Compound	System	Method	Remark	Projectile depth position (t = 504.9 fs) [angstrom]
(2×1)-reconstructed silicon (100) surface with one fluorine atom bonded to each dimer atom	one impact of a neutral 75 eV Ar atom, incident along the normal, aimed at a point 0.1 Å from the middle of the widest gap between the top atoms, on a line that passes 1.89 Å from Si 1.2 Å below the top and 0.15 Å from Si 2.5 Å below the top, slab at 0 K, depths below the host's highest atom, negative above it	r2SCAN molecular dynamics	the slab is thin for this impact; one trajectory, not a mean	3.45